DFT results

- C₅Mo₆ [C2/m], (110) slab, film 13.2 angstroms in thickness: DFT-LDA (remark: doubtful: it includes the strain energy of another functional's geometry) E_surf 2.4 J m-2
- In2Al3P4As [R3m], Mg substituting for In (next to 4 P), 1 in 8: r2SCAN meta-GGA substitutional energy 0.3 eV